| formula | case | functional | d_min(W_ads-F_surf) [Å] | maximum adsorption-induced W–Cl bond length change [Å] |
|---|---|---|---|---|
| WCl₅ on alpha-cristobalite SiO₂(101) bearing 4.9 surface F per nm² | 0.61 intact molecules per nm² | r²SCAN+rVV10 | 2.53 | 0.113 |